Computed values

Task: estimate the DFT (LDA) result for SbI3Cl2F6 (P-1) (remark: doubtful: it includes the strain energy of another functional's geometry).
Answer: energy of mixing from SbI3Cl8 and SbI3F8 in the P-1 structure 28.90 meV/atom

Q: What does PBEsol+D3 give for SbI3Cl3F5 (P1) (remark: doubtful: it includes the strain energy of another functional's geometry)?
A: The energy of mixing from SbI3Cl8 and SbI3F8 in the P-1 structure is 51.51 meV/atom.